MnNi2Zn4 (R-3m) by MACE-MPA-0 (machine-learned potential) => K0 91 GPa
pyrite-type PtBi2 (Pa-3) by r2SCAN => density of states within about 0.4 eV of the Fermi energy 0.345 states/eV per atom
BaSrNb2O6 (Fm-3m), under 7.5 GPa pressure by HSE06 => computed electronic band gap 0.00 eV
gallium antimonate (P2/c) by OFR2 => CBM effective mass 0.20 m_e